Computed values

Task: estimate the r2SCAN+U result for tetragonal CsTiF4 [P4/nmm] (temperature: 300 K).
Answer: a-axis lattice thermal conductivity of a single 100 nm grain 1.6 W/m-K, single-grain lattice thermal conductivity κ_l (b axis, 100 nm grain) 1.6 W/m-K and grain-interior phonon thermal conductivity parallel to c at 100 nm grain size 0.59 W/m-K

Q: What does r2SCAN and r2SCAN+rVV10 give for Al7Te10 [R32]?
A: The largest component of the Pockels tensor is 0.86 pm/V, the maximum n³r is 15.6 pm/V and the largest n³r divided by the dielectric constant along the field is 1.77 pm/V.

Task: estimate the r2SCAN + spin-orbit coupling result for holes in triclinic MgMoO4·H2O [P-1] (remark: The holes are so heavy that they may hop rather than move in bands, which the calculation assumes).
Answer: largest ratio of power factor to scattering time at 300 K 9.5 ×10¹⁰ W/(m K² s), largest ratio of power factor to scattering time at 600 K 11 ×10¹⁰ W/(m K² s) and largest ratio of power factor to scattering time at 900 K 11 ×10¹⁰ W/(m K² s)

Q: What does r2SCAN+U give for monoclinic Ca2MnTaO6 [P2_1/m] (temperature: 600 K)?
A: The cutoff frequency for 50% of the phonon heat transport is 75 1/cm and the cutoff frequency for 90% of the phonon heat transport is 361 1/cm.

Task: estimate the r2SCAN+rVV10 result for rhombohedral CrSiSe3 [R-3] (temperature: 300 K).
Answer: third-order anharmonic force in classically sampled thermal configurations as a percent of the harmonic force 16, four-phonon percentage of the total scattering rate of heat-carrying phonons 4 and coherences' conductivity κ_C as a percentage of total lattice thermal conductivity 1

Q: What does HSE06 + spin-orbit coupling give for CsCl-type LiAg?
A: The 300 K conductivity-to-relaxation-time ratio (undoped) is 1300 ×10¹⁸ per Ω m s, the 600 K conductivity-to-relaxation-time ratio (undoped) is 1300 ×10¹⁸ per Ω m s and the 900 K conductivity-to-relaxation-time ratio (undoped) is 1300 ×10¹⁸ per Ω m s.

Task: estimate the r2SCAN + spin-orbit coupling result for hexagonal Ti3GaC2 [P6_3/mmc] (remark: The undoped crystal's own electrons and holes change the coefficient by 10 μV/K or more up to 10²¹ per cm³ at 300 K, up to 10²¹ at 600 K and up to 10²¹ at 900 K, and the second set's often at heavier doping and lower temperature too. Those values hang on the overlap, and on giving electrons and holes the same relaxation time. r2SCAN can close a real gap. HSE06 gives these bands no gap).
Answer: 300 K conductivity-to-relaxation-time ratio (undoped) 260 ×10¹⁸ per Ω m s, 600 K conductivity-to-relaxation-time ratio (undoped) 260 ×10¹⁸ per Ω m s and 900 K conductivity-to-relaxation-time ratio (undoped) 260 ×10¹⁸ per Ω m s

Task: estimate the r2SCAN + spin-orbit coupling result for holes in tetragonal In2SnTe [I-42d] (remark: The undoped crystal's own electrons and holes change the coefficient by 10 μV/K or more up to 10¹⁹ per cm³ at 300 K, up to 10¹⁹ at 600 K and up to 10²⁰ at 900 K, and the second set's often at heavier doping and lower temperature too. Those values, of which some even have their sign reversed, hang on the gap, and on giving electrons and holes the same relaxation time. r2SCAN usually makes a gap too narrow. HSE06 gives these bands a gap of 0.19 eV).
Answer: maximum power factor divided by relaxation time at 300 K with a Seebeck coefficient magnitude of at least 100 μV/K 5.0 ×10¹⁰ W/(m K² s) and maximum power factor divided by relaxation time at 600 K with a Seebeck coefficient magnitude of at least 100 μV/K 19 ×10¹⁰ W/(m K² s)

Q: What does r2SCAN give for PtSO4 [P42/m] (at 600 K)?
A: The phonon frequency below which 50% of the heat is carried for a grain size of 100 nm is 79 1/cm and the phonon frequency below which 90% of the heat is carried for a grain size of 100 nm is 177 1/cm.

Q: What does r2SCAN give for monoclinic Ca5SeS4 [C2/m]?
A: The high-frequency dielectric constant ε_∞ is 4.69, the ionic contribution to the dielectric constant is 6.25, the optical index n is 2.17, the birefringence is 0.002, the reflectance in the transparent region below the gap is 0.136 and the electronic polarizability is 31.2 Å³ per formula unit.

Task: estimate the r2SCAN+rVV10 and r2SCAN result for Ba4Ga4SnSe12 [P-421c].
Answer: frequency of the strongest IR mode 225 1/cm, band strength A of the most intense IR absorption 717 km/mol, total IR intensity 3960 km/mol and maximum polar-mode LO frequency ω_LO 286 1/cm

Q: What does r2SCAN+U and HSE06 give for tetragonal Sr2YFe3O8 [P4/mmm]?
A: The static dielectric constant is 21.

Task: estimate the r2SCAN result for orthorhombic Ag2BiAlS4 [Pmn2_1].
Answer: frequency of the strongest IR mode 437 1/cm, band strength A of the most intense IR absorption 1076 km/mol, total IR intensity 3335 km/mol and maximum polar-mode LO frequency ω_LO 482 1/cm

Q: What does r2SCAN+U give for rhombohedral Sr3Ni2O6 [R-3c] (temperature: 300 K)?
A: The κ_L is 5.0 W/m-K, the lattice contribution to thermal conductivity in the isotopically pure limit is 5.0 W/m-K, the lattice thermal conductivity at a grain size of 100 nm is 3.4 W/m-K, the lattice thermal diffusivity is 1.9 mm²/s, the C_V per unit volume is 2.65 MJ/(m³ K) and the C_v-weighted anharmonic phonon linewidth as % of frequency is 2.5.

Q: What does r2SCAN give for orthorhombic ordered In0.5Ga0.5F2 [Cmcm]?
A: The frequency of the strongest Raman-active phonon is 51 1/cm, the strongest Raman peak area as % of total spectral area is 64, the scattering efficiency of the strongest Raman line is 230 ×10⁻⁹ per cm per sr, the total Raman efficiency S_tot is 350 ×10⁻⁹ per cm per sr and the average electronic contribution to the dielectric constant is 3.03.

Task: estimate the r2SCAN result for tetragonal BaPr2PdO5 [P4/mbm] (temperature: 600 K).
Answer: Λ_median of heat-carrying phonons 2.2 nm, median heat-carrier speed 2.3 km s⁻¹ and median relaxation time of heat-carrying phonons 1.5 ps